Computed values

An O atom (bonded to 1 In and 2 Ga; 2.63 Å from the defect) at an O vacancy holding one H (charge +1; as H on metal; the missing O was bonded to 2 In and 1 Zn; nearest metals Zn at 1.9 Å, In at 2.1 Å, In at 2.3 Å, Ga at 3.2 Å and Ga at 3.3 Å) in amorphous InGaZnO4 (cooled at 270 K/ps) was studied in LAK on r2SCAN geometries (remark: such values missed their lab check; a learned potential made the glass), where its quadrupole coupling C_Q of ¹⁷O equals 4.83 MHz. Within r2SCAN, an O atom (bonded to 3 In and 1 Ga; 3.24 Å from the defect) at interstitial H (charge -1; as a hydroxyl; nearest metals In at 2.7 Å, In at 2.7 Å, In at 2.7 Å, In at 2.8 Å and In at 2.9 Å) in amorphous In-Ga oxide (In:Ga = 3:1) (remark: such values missed their lab check; a learned potential made the glass; it may ionize in a larger cell; metals trap two of the electrons, and in HSE06 such forms are almost never as stable as charge +1) is found to have a quadrupole coupling C_Q of ¹⁷O of 2.17 MHz and a field-gradient asymmetry η of 0.81.